Simulation summary

Within r2SCAN, a neutral vacancy on the aluminum sublattice (V_Al) (site 1 of 5) in Al10Cu3Ru2 (P-1) (30 atoms/cell) is found to have a density of states within about 0.4 eV of the Fermi energy of 0.415 states/eV per atom.

Within PBEsol, In2Ga6As2Bi5Sb (Fmm2) is found to have a density of states within about 0.4 eV of the Fermi energy of 0.125 states/eV per atom and a mixing energy relative to InGa3AsSb3 and InGa3AsBi3 in the Pmm2 structure of 2.373 meV/atom.

Within HSE06, Ga4InNAs4 (Cm) (remark: doubtful: it includes the strain energy of another functional's geometry) is found to have a heat of formation of -0.28 eV atom⁻¹.

A nickel-on-titanium substitution (Ni_Ti) in C54 TiSi2 (on 1 of 12 sublattice sites) was studied in r2SCAN, where its density of states within about 0.4 eV of the Fermi energy equals 0.351 states/eV per atom.

Within vdW-DF, 2H delafossite AlAgO2 is found to have a theoretical largest energy gap near the Fermi level of 1.377 eV and a theoretical E_LUMO − E_HOMO of 1.377 eV. In the lab, AlAgO2 (β, cristobalite type) shows a band gap of 2.95 eV.

VTiSi (P4/nmm) was studied in PBEsol, where its theoretical band gap E_g equals 0.00 eV.

Within TASK, the (100) face of wurtzite-derived orthorhombic SnZnN2 (Pna21) (8.8 Å thick layer) is found to have an E_vac − E_VBM of 4.90 eV.

Within r2SCAN, Pd4NiIr (Amm2) is found to have a theoretical band gap E_g of 0.00 eV.

Within optB88-vdW, CuRb5Sb2 (R-3m) is found to have an average volume per atom of 38.9 Å³/atom.

Within PET-MAD-S 1.6 (machine-learned potential), Hg4Mg2Se5S (P1) is found to have a G_VRH of 14.24 GPa, an isotropic Young's modulus in the Voigt–Reuss–Hill (VRH) scheme of 38.84 GPa, a highest phonon frequency at q = 0 for the cell used in the calculation of 314.3 cm⁻¹, a mixing energy relative to MgHg2S3 and MgHg2Se3 in the Cm structure of 3.748 meV/atom, an isotropic Poisson ratio (VRH) of 0.364 and a polycrystalline longitudinal elastic wave velocity v_l of 3.244 km s⁻¹.

CaSrBa2Se4 (P2/m) was studied in PBEsol, where its average volume per atom equals 31.2 Å³/atom.

Within r2SCAN, the (101) face of CaRbF3 (P4/mbm) (14.5 Å thick layer) is found to have a surface formation energy of 0.73 J m-2.

Within r2SCAN, Ni3Ru5 (P-6m2) is found to have an average volume per atom of 12.5 Å³/atom.

Al3CuPt (P3m1) was studied in PET-OMAD-S (machine-learned potential) (remark: without LO-TO splitting), where its highest phonon wavenumber at q = 0 (without LO–TO splitting) equals 362 cm⁻¹.

SnAu2BaSb (I-4m2) was studied in r2SCAN, where its heat of formation equals -0.60 eV atom⁻¹.

Within r2SCAN, the (100) surface of stannite Cu2HgGeS4 (I-42m) (5.5 Å film) is found to have a surface formation energy of 0.63 J m-2.

A (100) film of Mg3Pt7 (about 14 Å thick ({110} on the underlying cubic axes), with Zn for the outermost Mg) was studied in PBEsol, where its mean nearest-neighbour (NN) spacing equals 2.665 Å, its thickness d from the bottommost to the topmost atom equals 12.19 Å and its first-neighbor distance from a substitutional site to the film's host atoms equals 2.635 Å.

Ge4SeTe2S (Cm) was studied in HLE16, where its harmonic average of the effective mass of holes over crystal directions equals 0.160 m₀ and its median of the energy distribution of optical transitions equals 1.845 eV.

The (101) face of WTl2Br6 (I4/m) (11.7 Å thick layer) was studied in r2SCAN, where its density of states within about 0.2 eV of the Fermi energy equals 1.247 states/eV per atom.

Within r2SCAN, S substituting for Te (site 3 of 3) in In2Sb2Se3Te3 (P1) (1 in 9) (remark: doubtful: the cells may differ in a second way, such as a distortion that only some of them made, so their differences needn't come from the stated change) is found to have a density of states within about 0.4 eV of the Fermi energy of 0.124 states/eV per atom.

Within r2SCAN+D3(BJ), Cs2K2HgSb2 (R-3m) is found to have a theoretical largest energy gap near the Fermi level of 1.132 eV and a theoretical E_LUMO − E_HOMO of 1.132 eV.

The (110) face of TiO2-II (10.5 Å thick layer) was studied in vdW-DF-C09, where its conduction band minimum below the vacuum level equals 4.50 eV. When TiO2 (phase not stated) is measured, the electron affinity is 4.8 eV (single crystal, (110) face, derived from measured work function minus bulk Fermi level depth, UPS and conductivity).

The (100) face of WV2TiN2 (Imm2) (7.9 Å thick layer) was studied in r2SCAN, where its density of states within about 0.2 eV of the Fermi energy equals 0.666 states/eV per atom.

Ni3Si4 (C2/m) was studied in HISS, where its theoretical band gap E_g equals 0.00 eV.

A neutral palladium antisite on the tin site (Pd_Sn) in SnPd4BaP2 (P4/mmm) (32-atom supercell, referenced to the pure elements) was studied in PET-OMAD-S (machine-learned potential), where its energy of formation equals 1.87 eV.

Within PBEsol+DMFT, MoTiS2Se2 (Pm) is found to have a largest local d moment surviving at long times in the paramagnet of 0.064 μ_B and a max. instantaneous d moment of 1.759 μ_B.

PdNb2Si2 (P4/mbm) was studied in vdW-DF2, where its density of states within about 0.2 eV of the Fermi energy equals 0.571 states/eV per atom.

Within r2SCAN, RuVTiSi2 (Pmc21) is found to have a theoretical band gap E_g of 0.00 eV.

Within TM, a neutral vacancy on the aluminum sublattice (V_Al) (site 1 of 2) in Al2InScN4 (Pmm2) (32 atoms/cell) is found to have a theoretical largest energy gap near the Fermi level of 1.472 eV and a theoretical E_LUMO − E_HOMO of 0.000 eV.

Within PET-MAD-S 1.6 (machine-learned potential), the (100) face of AlGaHf (P4/nmm) (3.8 Å thick layer) is found to have a surface formation energy of 1.71 J m-2.

Within r2SCAN+SOC, a bismuth-on-tin substitution (Bi_Sn) in SnCu7 (Fm-3m) (on 1 of 4 sublattice sites) is found to have a density of states within about 0.4 eV of the Fermi energy of 0.295 states/eV per atom.

Mo2TaTi (P4mm) was studied in EAM (force field), where its average volume per atom equals 16.5 Å³/atom.